DFT-r2SCAN run on CaAu3 (Pmmn) finished: field gradient Vzz (Ca) = 0.62 ×10²¹ V/m², field gradient's asymmetry (Ca) = 0.34, quadrupole coupling size (Ca) = 0.612 MHz, highest NQR line (Ca) = 0.130 MHz
DFT-r2SCAN run on FePa2Th (Cmcm) finished: electrons per atom (filled shells, Pa 5f) = 1.6, band centre from the Fermi level (filled shells, Pa 5f) = -1.12 eV, electrons per atom (filled shells, Fe 3d) = 6.9, band centre from the Fermi level (filled shells, Fe 3d) = -2.00 eV
r²SCAN+rVV10 run on Br8Ca2SnSr (P2/m) finished: electron effective mass = 0.98 electron masses
DFT-r2SCAN run on La2Ce2O5Se2 (I4/mmm) finished: energy above hull = 87 meV/atom, cohesive energy = 6.45 eV/atom, density = 5.74 g/cm³
DFT-r2SCAN run on Sc2Zr3Ru2 (C2/m) finished: reflectance (450 nm) = 51 %, reflectance (550 nm) = 50 %, reflectance (633 nm) = 53 %, reflectance (650 nm) = 54 %
DFT-HSE06 run on CuHg2NiF8 (P-1) finished: computed least direct gap = 3.18 eV, computed band gap with spin-orbit coupling = 3.13 eV
DFT-r2SCAN run on Sc3Ni2Cu (P-3m1) finished: elastic constant (C11) = 171 GPa, elastic constant (C12) = 80.4 GPa, elastic constant (C13) = 77.4 GPa, elastic constant (C33) = 173 GPa, elastic constant (C44) = 43.9 GPa, elastic constant (C14) = -3.1 GPa
DFT-r2SCAN run on Na2CuBe2O4 (C2/m) finished: magnetic moment = 0.00 μB per atom